DFT results

With transition-state theory on rev-vdW-DF2//r²SCAN+rVV10, we obtain for H2 adsorbed on TiN(111), with a full layer of O in the places of the next N, and H on one O in three, carrying the product of O-H* + Ru(EtCp)(NC4H4) → O-Ru(EtCp)* + pyrrole (0.93 nm² cell, gas at 10 Pa) (remark: not checked against measurements; the precursor's own reaction is doubtful) a log10 of the fractional coverage of physisorbed or chemisorbed intact molecules in equilibrium with the gas at 250 °C, not counting reactions of -7.7.
With transition-state theory on ωB97M-V//r²SCAN+rVV10, we obtain for tetrakis(dimethylamido)hafnium adsorbed on a full inhibitor layer of octylphosphonic acid (bound by OctPO3H2 + OH* → PC8H18O3* + H2O; 4.1 per nm²), less one molecule per cell, on amorphous SiO2 with 4.1 OH/nm² (A = 1.45 nm², P = 10 Pa) (remark: not checked against measurements; one patch of a glass that a learned potential made; the reference layer relaxed to a lower form; the slab has a lower form; with estimated vibrations) a log10 of the fractional coverage of physisorbed or chemisorbed intact molecules in equilibrium with the gas at 250 °C, not counting reactions of -6.7.
Calculations on HfCl4 adsorbed on a full inhibitor layer of 1-octanethiol (bound by OctSH → C8H17S* + ½ H2; 6.1 per nm²), less one molecule per cell, on clean W(110) surface (A = 1.48 nm², P = 10 Pa) with transition-state theory on r²SCAN+rVV10 (remark: not checked against measurements; with estimated vibrations) yield a log10 of the fractional coverage of physisorbed or chemisorbed intact molecules in equilibrium with the gas at 250 °C, not counting reactions of -10.1.
With transition-state theory on HSE06-D3(BJ)//r²SCAN+rVV10, we obtain for methoxo(methyl)bis(methylcyclopentadienyl)hafnium adsorbed on F-terminated amorphous HfO2 (6.7 F nm⁻²) (A = 1.19 nm², P = 10 Pa) (remark: not checked against measurements; one patch of a glass that a learned potential made; the slab has a lower form) a log10 of the fractional coverage of physisorbed or chemisorbed intact molecules in equilibrium with the gas at 250 °C, not counting reactions of 0.0.